otherwise clean pseudomorphic Si0.5Ge0.5(001)-2×1 on Si (−2.0% in-plane strain), reaction SnH2* → SnH* + H* (decomposition of an adsorbed fragment; the group's H moves to a surface Ge atom that is bonded to its site) bridging neighbouring atoms of two dimers in one row (Si and Si), 2.36 nm² cell by r²SCAN+rVV10 (remark: a state with two lone dangling bonds may have a lower, spin-polarized form; one random arrangement of the alloy) => product-state bond length of the newly formed H–Ge bond 1.54 Å